The hydrogen vacancy (V<sub>H</sub>) in ZnC<sub>6</sub>H<sub>2</sub>O<sub>4</sub>N<sub>2</sub>·2H<sub>2</sub>O in P-1 (site 2i at 0.2 0.75 0.64) was studied in r²SCAN+rVV10 with HSE06 band edges (remark: further charges may be stable), where its ZPL (e⁻ capture at q = +1) equals 2.78 eV, its lattice relaxation energy for electron capture by the +1 charge state equals 1.05 eV, its mean energy of the phonons coupled to electron capture by a center of charge +1 equals 136 meV, its classical NMP barrier (e⁻ capture, initial charge state +1) equals 0.71 eV, its photoluminescence peak energy for radiative recombination of a conduction-band electron with the defect in charge state +1 equals 1.73 eV and its luminescence band width at 300 K for capture of an electron by the defect with charge +1 equals 0.90 eV. The (101) surface of Ba4LaO5 in I4 (ending in Ba over O, Ba, O and La and, on the other side, ending in O over Ba and O) was studied in r²SCAN, where its average surface energy equals 0.50 J/m² and its average tensile surface stress (τ<sub>11</sub> + τ<sub>22</sub>)/2 equals 0.2 N/m.